DFT results

DFT (PBEsol) gives TiSiC2 [P63mc] (-1.5% biaxial strain in the (0001) plane) a strain energy of 7.105 meV per atom and an average in-plane stress (tensile positive) of -6.507 GPa.
PET-OMat-S (machine-learned potential) gives In2GaAlSb4 [R3m, #160] (+2% equibiaxial strain in (0001)) a strain energy of 6.965 meV per atom and an average in-plane stress (tensile positive) of 1.627 GPa.
PET-OMat-S (machine-learned potential) gives ScVAs2 [R-3m] (-0.8% biaxial strain in the (0001) plane) a strain energy of 0.872 meV per atom and an average in-plane stress (tensile positive) of -1.030 GPa.
DFT (PBEsol) predicts that CdZnS2 [P3m1, #156] (-1.2% uniaxial strain parallel to [1-100]) has a strain energy of 0.684 meV per atom and a longitudinal stress in uniaxial tension (+) or compression (−) of -0.760 GPa.